Computed values

[r2SCAN+rVV10] Cd2Be3Se5 [C2]: atomic volume = 21 Å3/atom
[r2SCAN meta-GGA] NaGaGeO4(21-31) slab [R3] (remark: perhaps lowered by a distortion): surface energy = 1.2 J m⁻²
[r2SCAN meta-GGA] Mg4Ti3N6 [R-3m]: calculated density = 3.91 g/cc, decomposition energy (negative if stable) = 23 meV atom⁻¹, cohesive energy E_c = 5.24 eV atom⁻¹, density of states at the Fermi energy = 0.13 per eV per atom
[r2SCAN meta-GGA] Ni10Zn8PbBi2 [I4/mmm]: atomic volume = 14 Å3/atom
[HSE06 hybrid DFT] Ba3CaO4 [Amm2]: calculated E_g (direct) = 3.75 eV
[HSE06+D3] InNHF [P21]: calculated E_g (direct) = 2.76 eV, calculated band gap including spin-orbit coupling = 2.76 eV, calculated density = 5.63 g/cc, decomposition energy (negative if stable) = 39 meV atom⁻¹
[r2SCAN+rVV10] K5Bi4SbS10 [R-3m]: atomic volume = 27 Å3/atom
[r2SCAN meta-GGA] InTi4S8 [R-3m]: magnetization M = 0.0 μB per atom
[r2SCAN meta-GGA] Sr3SnSeS3 [R3m], neutral selenium-site vacancy, Se-rich: defect formation energy = 5.1 eV
[r2SCAN meta-GGA] Mn5Si3-type Zr5Si3 [P63/mcm]: calculated density = 5.81 g/cc, decomposition energy (negative if stable) = 22 meV atom⁻¹, cohesive energy E_c = 6.17 eV atom⁻¹, density of states at the Fermi energy = 0.37 per eV per atom [measured: density 5.9 g/cm³]
[RPBE] Cu2NiGe [P-3m1], (0001) surface, slab: large: ΔE_CH3* (RPBE) = 1.20 eV
[r2SCAN meta-GGA] ZnNi2In2Rh2SnO12 [R3]: magnetization M = 0.1 μB per atom